Computed values

With PBEsol, we obtain for a sheet of HfSnO4 an avg. NN distance r_NN of 2.088 Å, a vertical distance between the top and bottom atoms of 1.976 Å, a lattice parameter a of 3.202 Å, a b-axis lattice constant of 5.586 Å and an O-site bond length averaged over the 3 nearest neighbours of 2.097 Å.
Calculations on monoclinic In1 O6 Sc3 (space group Cm, no. 8) (+3.6% biaxial strain parallel to (010), zero out-of-plane strain) with PBE yield an avg. NN distance r_NN of 2.095 Å, a shortest O nearest-neighbour distance of 2.036 Å and a largest O–ligand distance in the first coordination shell of 2.483 Å.
With PBE, we obtain for orthorhombic Ba3 O9 Ti2 Zr1 (space group Cmmm, no. 65) (under uniaxial strain of +1.6% in the [100] direction, other dimensions fixed) an avg. NN distance r_NN of 2.186 Å, a shortest O nearest-neighbour distance of 1.991 Å and a largest O–ligand distance in the first coordination shell of 2.142 Å.
With PBEsol, we obtain for hexagonal Fe4 Sb2 Zr3 (space group P-62m, no. 189) (under uniaxial strain of +4.5% in the [11-20] direction, other dimensions fixed) an avg. NN distance r_NN of 2.494 Å and a largest Fe–ligand distance in the first coordination shell of 2.944 Å.
Calculations on orthorhombic BaTiO3 (+2.4% biaxial strain parallel to (100), zero out-of-plane strain) with PBE yield an avg. NN distance r_NN of 2.058 Å, a shortest Ti nearest-neighbour distance of 1.829 Å and a largest Ti–ligand distance in the first coordination shell of 2.013 Å.
With r2SCAN, we obtain for orthorhombic Mo1 W2 (space group Cmme, no. 67) (+3.6% biaxial strain parallel to (001), zero out-of-plane strain) an avg. NN distance r_NN of 2.769 Å, a shortest W nearest-neighbour distance of 2.767 Å and a largest W–ligand distance in the first coordination shell of 2.847 Å.
Calculations on orthorhombic Mn2 Ti2 V1 Zn3 (space group Amm2, no. 38) (+3% biaxial strain parallel to (001), zero out-of-plane strain) with PBEsol (remark: doubtful) yield an avg. NN distance r_NN of 2.580 Å, a shortest Ti nearest-neighbour distance of 2.707 Å and a largest Ti–ligand distance in the first coordination shell of 3.245 Å.
With PBEsol, we obtain for a two-dimensional structure of S1 Se1 Sn1 (cell parameters taken from PtSSe) an avg. NN distance r_NN of 2.590 Å, a vertical distance between the top and bottom atoms of 3.296 Å and a Sn-site bond length averaged over the 6 nearest neighbours of 2.611 Å.
Calculations on ReMoO5 (space group Cc) (+2% biaxial strain in the (100) plane, other dimensions held) with PBE yield an avg. NN distance r_NN of 1.908 Å, a shortest Re nearest-neighbour distance of 1.866 Å and a largest Re–ligand distance in the first coordination shell of 2.095 Å.
Calculations on rhombohedral B4 Nb2 Ta1 W1 (space group R3m, no. 160) (cell parameters taken from TaNb2WC4) with PBE yield an avg. NN distance r_NN of 2.221 Å and a B-site bond length averaged over the 6 nearest neighbours of 2.228 Å.
With PBEsol, we obtain for MgZn2O3 (space group Immm) (on the lattice of CdZn2O3) an avg. NN distance r_NN of 2.197 Å and a Mg-site bond length averaged over the 6 nearest neighbours of 2.209 Å.
With PBE, we obtain for monoclinic Ge1 Si3 Ta1 Ti1 (space group C2, no. 5) (cell parameters taken from HfTiGeSi3) an avg. NN distance r_NN of 2.618 Å and a Ta-site bond length averaged over the 10 nearest neighbours of 2.784 Å.
With PBEsol, we obtain for trigonal As1 O6 Pb1 Sb1 (space group P312, no. 149) (+2.4% biaxial strain parallel to (0001), zero out-of-plane strain) an avg. NN distance r_NN of 1.990 Å, a shortest Sb nearest-neighbour distance of 2.032 Å and a largest Sb–ligand distance in the first coordination shell of 2.032 Å.
Calculations on a two-dimensional structure of Br2 La1 Zr1 (ε_biax = +2.4% in plane) with PBE yield an avg. NN distance r_NN of 2.945 Å, a vertical distance between the top and bottom atoms of 6.568 Å, a shortest Br nearest-neighbour distance of 2.836 Å and a largest Br–ligand distance in the first coordination shell of 3.054 Å.
Calculations on orthorhombic As1 Ga1 P1 Tl1 (space group Pmm2, no. 25) (cell parameters taken from TlInPAs) with PBE yield an avg. NN distance r_NN of 2.606 Å and a Ga-site bond length averaged over the 4 nearest neighbours of 2.574 Å.
With PBE+D3(BJ), we obtain for rhombohedral Ga1 In1 Se2 Te1 (space group R3m, no. 160) (cell parameters taken from AsGaSe2Te) an avg. NN distance r_NN of 2.693 Å and an In-site bond length averaged over the 6 nearest neighbours of 2.768 Å.
With PBE, we obtain for a two-dimensional structure of Fe1 Se1 (remark: doubtful) an avg. NN distance r_NN of 2.311 Å, a vertical distance between the top and bottom atoms of 2.793 Å, a lattice parameter a of 3.683 Å and a Se-site bond length averaged over the 4 nearest neighbours of 2.311 Å.
Calculations on orthorhombic O5 P1 W1 (space group Pnma, no. 62) (under uniaxial strain of +2% in the [010] direction, other dimensions fixed) with PBEsol yield an avg. NN distance r_NN of 1.632 Å, a shortest O nearest-neighbour distance of 1.528 Å and a largest O–ligand distance in the first coordination shell of 1.871 Å.
With PBE, we obtain for tetragonal O5 Sn1 W1 (space group I4mm, no. 107) (cell parameters taken from TiWO5) an avg. NN distance r_NN of 1.829 Å and a Sn-site bond length averaged over the 5 nearest neighbours of 1.939 Å.
Calculations on trigonal Al1 N3 Sc1 Y1 (space group P3m1, no. 156) (cell parameters taken from ScInAlN3) with PBEsol yield an avg. NN distance r_NN of 2.173 Å and an Y-site bond length averaged over the 6 nearest neighbours of 2.308 Å.
Calculations on monoclinic Mo1 Nb1 S6 W1 (space group Cm, no. 8) (+3% biaxial strain parallel to (010), zero out-of-plane strain) with r2SCAN+D3(BJ) yield an avg. NN distance r_NN of 2.422 Å, a shortest Mo nearest-neighbour distance of 2.417 Å and a largest Mo–ligand distance in the first coordination shell of 2.431 Å.
With PBE, we obtain for tetragonal Al2 Cu1 Ta1 (space group I4/mmm, no. 139) (under +3.38% shear between [100] and [001]) an avg. NN distance r_NN of 2.693 Å, a shortest Cu nearest-neighbour distance of 2.697 Å and a largest Cu–ligand distance in the first coordination shell of 2.924 Å.
Calculations on a two-dimensional structure of Mo1 Nb1 Se4 with PBE yield an avg. NN distance r_NN of 2.563 Å, a vertical distance between the top and bottom atoms of 3.370 Å, a lattice parameter a of 3.405 Å, a b-axis lattice constant of 5.898 Å and a Nb-site bond length averaged over the 6 nearest neighbours of 2.593 Å.
Calculations on a sheet of WPCl (+2% biaxial strain in its plane) with PBEsol yield an avg. NN distance r_NN of 2.460 Å, a vertical distance between the top and bottom atoms of 3.293 Å, a shortest Cl nearest-neighbour distance of 2.476 Å and a largest Cl–ligand distance in the first coordination shell of 2.476 Å.